Calculated properties

We ran DFT-r2SCAN on nitrogen substituting for oxygen in cubic SrTiO3 and found that its nearest-neighbour distance dNN of N (neighbour: O), charge +3 is 1.28 Å, its off-center distance of the N dopant, charge state +3 is 0.34 Å, its nearest-neighbour distance dNN of N (neighbour: O), charge +2 is 1.36 Å and its off-center distance of the N dopant, charge state +2 is 0.11 Å.

When N on O's site in HfO2 in P42/nmc is calculated with DFT-HSE06, the nearest-neighbour distance dNN of N (neighbour: O), charge +1 is 1.46 Å, the off-center distance of the N dopant, charge state +1 is 0.01 Å, the nearest-neighbour distance dNN of N (neighbour: Hf), charge -1 is 2.04 Å and the off-center distance of the N dopant, charge state -1 is 0.11 Å.

When interstitial N in HfZrO4 in Cmmm is calculated with DFT-r2SCAN, the nearest-neighbour distance dNN of N (neighbour: O), charge +3 is 1.28 Å and the nearest-neighbour distance dNN of N (neighbour: O), charge +1 is 1.28 Å.

When nitrogen substituting for oxygen in tetragonal ZrO2 is calculated with DFT-HSE06 (remark: this charge state isn't settled), the nearest-neighbour distance dNN of N (neighbour: O), charge +5 is 1.24 Å, the off-center distance of the N dopant, charge state +5 is 0.46 Å, the nearest-neighbour distance dNN of N (neighbour: O), charge +4 is 1.33 Å, the off-center distance of the N dopant, charge state +4 is 0.33 Å, the nearest-neighbour distance dNN of N (neighbour: O), charge +2 is 1.37 Å and the off-center distance of the N dopant, charge state +2 is 1.25 Å.

We ran DFT-HSE06 on a nitrogen interstitial defect in β-Ga2O3 and found that its nearest-neighbour distance dNN of N (neighbour: O), charge +3 is 1.18 Å, its nearest-neighbour distance dNN of N (neighbour: O), charge +1 is 1.22 Å, its nearest-neighbour distance dNN of N (neighbour: O), charge 0 is 1.32 Å and its nearest-neighbour distance dNN of N (neighbour: O), charge -1 is 1.45 Å.

When a nitrogen interstitial defect in MgAl2O4 spinel is calculated with DD-RSH-CAM, the nearest-neighbour distance dNN of N (neighbour: O), charge +3 is 1.19 Å, the nearest-neighbour distance dNN of N (neighbour: O), charge +1 is 1.21 Å, the nearest-neighbour distance dNN of N (neighbour: O), charge 0 is 1.32 Å, the nearest-neighbour distance dNN of N (neighbour: O), charge -1 is 1.46 Å and the nearest-neighbour distance dNN of N (neighbour: Al), charge -3 is 1.76 Å.

When a nitrogen interstitial defect in bixbyite In2O3 is calculated with DD-RSH-CAM, the nearest-neighbour distance dNN of N (neighbour: O), charge +3 is 1.23 Å, the nearest-neighbour distance dNN of N (neighbour: O), charge +2 is 1.32 Å, the nearest-neighbour distance dNN of N (neighbour: O), charge +1 is 1.23 Å and the nearest-neighbour distance dNN of N (neighbour: O), charge 0 is 1.33 Å.

We ran DD-RSH-CAM on interstitial N in cubic Y2O3 in Ia-3 and found that its nearest-neighbour distance dNN of N (neighbour: O), charge +3 is 1.24 Å, its nearest-neighbour distance dNN of N (neighbour: O), charge +2 is 1.33 Å, its nearest-neighbour distance dNN of N (neighbour: O), charge +1 is 1.22 Å, its nearest-neighbour distance dNN of N (neighbour: O), charge 0 is 1.33 Å and its nearest-neighbour distance dNN of N (neighbour: O), charge -1 is 1.46 Å.